Computed values

nitrogen incorporated in place of oxygen in an amorphous InGaZnO<sub>4</sub> network quenched at 3 kelvin per picosecond, at an O site with original Ga–O bond lengths of 1.89, 1.89 and 1.92 Å by DD-PBE0 (remark: a learned potential made the glass; not checked against measurements, and a related check on crystals missed; one site in one model; includes a lasting rearrangement of the glass) → transition level (+/-) below E<sub>c</sub> 1.17 eV, transition level (+/-) above E<sub>v</sub> 2.31 eV